DFT results

MoAg (space group R3̄m); PBEsol (remark: doubtful); Fermi velocity averaged over the Fermi surface: 5.735 10⁵ m/s
Co5NiSi3 (space group Amm2); LDA (remark: doubtful: it includes the strain energy of another functional's geometry); E_f: -0.45 eV per atom